1. Hf6Rh7Al16 [Fm-3m]: r2SCAN net magnetic moment μ 0.00 μB/atom
2. Ba4Nd2Cu6O13 [Pmmm]: r2SCAN (remark: 4f moments left out) net magnetic moment μ 0.00 μB/atom
3. MnFeSi2 [P21]: r2SCAN net magnetic moment μ 0.79 μB/atom
4. Na4CuO3 [Cc]: r²SCAN+U (remark: the magnetic order is undecided) net magnetic moment μ 0.12 μB/atom
5. AgVO2(TeO3) [Pbcm]: r²SCAN+U net magnetic moment μ 0.00 μB/atom
6. Hf2Co [Fd-3m]: r2SCAN net magnetic moment μ 0.00 μB/atom
7. BaLa3MgAlO8 [Pmc21]: HSE06 net magnetic moment μ 0.00 μB/atom
8. Sr2HfS4 [Pbam]: r²SCAN+rVV10 net magnetic moment μ 0.00 μB/atom